r²SCAN+rVV10 with HSE06 band edges run on ThNi₂ (0001) [P6/mmm]/Ca₅P₃O₁₂F (112̄0) [P6₃/m] (remark: this method failed a lab check: a barrier's change between two metals on one substrate) finished: n-type barrier height = 3.71 eV, p-type barrier height = 3.83 eV